DFT results

CuMgSe₂ (space group Cm); r²SCAN (remark: without LO-TO splitting); highest zone-center phonon frequency: 288 cm-1
SnMg₄S₅ (space group Immm); r²SCAN (remark: without LO-TO splitting); highest zone-center phonon frequency: 348 cm-1
HfZnCu₂S₂Te₂ (space group Fmm2), at 4 GPa; PET-OMat-S (machine-learned potential) (remark: without LO-TO splitting); highest zone-center phonon frequency: 366 cm-1
ScSbO₄ (space group Cmmm); PBEsol (remark: without LO-TO splitting); highest zone-center phonon frequency: 746 cm-1
Au₃PS₄ (space group P4̄3m); r²SCAN (remark: without LO-TO splitting); highest zone-center phonon frequency: 425 cm-1
BaMgCO3F2 (space group P63/m); PBEsol (remark: without LO-TO splitting); highest zone-center phonon frequency: 1464 cm-1
CaCs₂H₂F₂ (space group I4/mmm), at 2 GPa; PBE0+SOC (remark: without LO-TO splitting); highest zone-center phonon frequency: 998 cm-1
PdTa (space group P4/mmm); PET-OMat-S (machine-learned potential) (remark: without LO-TO splitting); highest zone-center phonon frequency: 170 cm-1
GaGeO₃ (space group P3̄1m); SevenNet-0 (machine-learned potential) (remark: without LO-TO splitting); highest zone-center phonon frequency: 701 cm-1
Ca₂BaP₂ (space group P3̄m1), +1.5% uniaxial strain along [11-20]; r²SCAN (remark: without LO-TO splitting); highest zone-center phonon frequency: 245 cm-1
Ag₂TeI₄ (space group I4/m), +0.8% biaxial strain in the (100) plane; GFN1-xTB (tight binding) (remark: without LO-TO splitting); highest zone-center phonon frequency: 169 cm-1
Ga₃InO₆ (space group R3̄); PBEsol (remark: without LO-TO splitting); highest zone-center phonon frequency: 654 cm-1
Al₂Se₂S (space group Cm), on the lattice of Ga2Se2S; rVV10 (remark: without LO-TO splitting); highest zone-center phonon frequency: 419 cm-1
BaNiO2 (space group Cmcm), +2.4% shear strain between [001] and [010]; PET-OMat-S (machine-learned potential) (remark: without LO-TO splitting); highest zone-center phonon frequency: 540 cm-1
NaB2NbO6 (space group R-3); r2SCAN+D3(BJ)-ATM (remark: without LO-TO splitting); highest zone-center phonon frequency: 1226 cm-1
LaTiBiO6 (space group P312), on the lattice of LaZrBiO6; HSE06 (remark: without LO-TO splitting); highest zone-center phonon frequency: 613 cm-1
InAlAsBi (space group P222₁); r²SCAN (remark: without LO-TO splitting); highest zone-center phonon frequency: 316 cm-1
CuNiBaSi (space group P6₃mc); PBEsol (remark: without LO-TO splitting); highest zone-center phonon frequency: 350 cm-1
GaBaPO (space group P3m1); MACE-MPA-0 (machine-learned potential) (remark: without LO-TO splitting); highest zone-center phonon frequency: 498 cm-1
ZnAu₂GeTe₄ (space group I4̄2m); PBEsol (remark: without LO-TO splitting); highest zone-center phonon frequency: 204 cm-1
Pd₃Na₂O₄ (space group Immm), +2% uniaxial strain along [001]; r²SCAN (remark: without LO-TO splitting); highest zone-center phonon frequency: 575 cm-1
Ba3ZnO (space group Pm-3m), on the lattice of Ca3ZnO; PBEsol (remark: without LO-TO splitting); highest zone-center phonon frequency: 379 cm-1
Tl3SO4F (space group P-43m), on the lattice of Cs3SO4F; r²SCAN (remark: without LO-TO splitting); highest zone-center phonon frequency: 986 cm-1
Ga₄Ag₂YCa (space group Amm2); PBEsol (remark: without LO-TO splitting); highest zone-center phonon frequency: 215 cm-1
Al₃NSb₂ (space group I4̄m2); PBEsol (remark: without LO-TO splitting); highest zone-center phonon frequency: 393 cm-1
IrRuTiMg (space group F4̄3m), +2% biaxial strain in the (111) plane, other dimensions held; PET-MAD-S 1.6 (machine-learned potential) (remark: without LO-TO splitting); highest zone-center phonon frequency: 321 cm-1
AuMnTiHf (space group P4mm); PBEsol (remark: without LO-TO splitting); highest zone-center phonon frequency: 297 cm-1
Si5C3 (space group R3m), +2% uniaxial strain along [0001]; Tersoff (force field) (remark: without LO-TO splitting); highest zone-center phonon frequency: 1143 cm-1
Cu₂BeGeTe₄ (space group I4̄2m); PET-OMAD-S (machine-learned potential) (remark: without LO-TO splitting); highest zone-center phonon frequency: 464 cm-1
InSc₂YN (space group P4/mmm), +1.5% uniaxial strain along [110], other dimensions held; HSE12 (remark: without LO-TO splitting); highest zone-center phonon frequency: 479 cm-1
ULi₃O₄ (space group I4/mmm); PBEsol (remark: without LO-TO splitting); highest zone-center phonon frequency: 599 cm-1
NiGe (space group P6₃/mmc); BEEF-vdW (remark: without LO-TO splitting); highest zone-center phonon frequency: 293 cm-1